Simulation summary

| Compound | Symmetry | Case | Method | Surface energy per unit area [J/m2] |
|---|---|---|---|---|
| Fe₂Pt₃Ni(110) surface | P4/mmm | 7.6 Å thick | DFT-r2SCAN | 2.3 |